Computed values

1. Rb2TiCl4Br2 (I4/mmm), (100) surface, 3.6 Å film: HISS computed energy gap 3.85 eV
2. RbK5P2 (P3m1), (11-20) surface, 8.5 Å film: HISS computed energy gap 0.35 eV